[DFT-PBEsol] TiRhAl2 intermetallic (space group P-6m2): lowest optical phonon at the zone centre (negative if imaginary) = 132.6 cm⁻¹